{"compound": "PrNaSe₂", "space_group": "R3̄m", "method": "r²SCAN+rVV10", "C11 [GPa]": 89.1, "C12 [GPa]": 24.5, "C13 [GPa]": 22.4, "C33 [GPa]": 53.6, "C44 [GPa]": 23.5, "C14 [GPa]": 4.8}
{"compound": "C₁₂H₈CuN₅S₂", "space_group": "P1̄", "method": "r²SCAN+rVV10", "C45 [GPa]": -1.1, "C46 [GPa]": -0.1, "C56 [GPa]": 1.8}
{"compound": "Ge₃MoF₉", "space_group": "Cc", "method": "r²SCAN+U", "C46 [GPa]": -4.1}
{"compound": "ErPdGa2", "space_group": "Cmcm", "method": "r2SCAN", "C44 [GPa]": 66.5, "C55 [GPa]": 84.1, "C66 [GPa]": 42.3}
{"compound": "SrAl4Te7", "space_group": "Pmn21", "method": "r²SCAN+rVV10", "C44 [GPa]": 7.9, "C55 [GPa]": 6.2, "C66 [GPa]": 3.8}
{"compound": "La5RhAu2", "space_group": "Pbam", "method": "r2SCAN", "C44 [GPa]": 15.6, "C55 [GPa]": 16.1, "C66 [GPa]": 14.1}
{"compound": "Sr₂TiO₉P₂", "space_group": "Cc", "method": "r2SCAN", "C46 [GPa]": 0.6}
{"compound": "K2B4O5(OH)4·H2O", "space_group": "P-1", "method": "r2SCAN", "C44 [GPa]": 15.2, "C55 [GPa]": 12.1, "C66 [GPa]": 13.6, "C14 [GPa]": -1.6, "C15 [GPa]": -4.3, "C16 [GPa]": 1.0}
{"compound": "Ga₃In₂Sr₃", "space_group": "Cmcm", "method": "r2SCAN", "C11 [GPa]": 77.4, "C12 [GPa]": 29.3, "C13 [GPa]": 22.0, "C22 [GPa]": 75.0, "C23 [GPa]": 19.7, "C33 [GPa]": 75.5}
{"compound": "V₁₀Si₆B", "space_group": "P3̄1m", "method": "r2SCAN", "C11 [GPa]": 431, "C12 [GPa]": 126, "C13 [GPa]": 98.0, "C33 [GPa]": 413, "C44 [GPa]": 135, "C15 [GPa]": 18.2}
{"compound": "Zr₂HfYP₄", "space_group": "P2/m", "method": "r2SCAN", "C46 [GPa]": 39.6}
{"compound": "Cs₂MnSO₄F₃", "space_group": "P2₁/c", "method": "r²SCAN+U", "C46 [GPa]": 1.0}
{"compound": "HfTe₄Cl₆", "space_group": "P1̄", "method": "r²SCAN+rVV10", "C11 [GPa]": 22.6, "C12 [GPa]": 10.6, "C13 [GPa]": 16.4, "C22 [GPa]": 34.2, "C23 [GPa]": 15.2, "C33 [GPa]": 24.8}
{"compound": "GaIn₃Sr₄", "space_group": "Pmm2", "method": "r2SCAN", "C44 [GPa]": 28.4, "C55 [GPa]": 13.2, "C66 [GPa]": 32.4}
{"compound": "NbRuP", "space_group": "Pnma", "method": "r2SCAN", "C44 [GPa]": 135, "C55 [GPa]": 133, "C66 [GPa]": 127}
{"compound": "SrSiO3", "space_group": "P212121", "method": "r2SCAN", "C11 [GPa]": 124, "C12 [GPa]": 44.1, "C13 [GPa]": 31.1, "C22 [GPa]": 121, "C23 [GPa]": 36.8, "C33 [GPa]": 111}